First-principles data

DFT (PBEsol) predicts that HfZrGa<sub>2</sub>Sn<sub>4</sub> (Cmmm) (1 + 1 superlattice) has an energy of formation of -0.24 eV per atom.
r2SCAN meta-GGA gives SrMgCu<sub>2</sub> (P4/mmm) an energy of formation of 0.06 eV per atom.
HSE06 hybrid DFT gives Hf2Zr2C3S (Cmmm) (1 + 1 superlattice) (remark: doubtful: it includes the strain energy of another functional's geometry) an energy of formation of -1.17 eV per atom.
r²SCAN+SOC predicts that BaAuSn (Pnma) (remark: doubtful: it includes the strain energy of another functional's geometry) has an energy of formation of -0.76 eV per atom.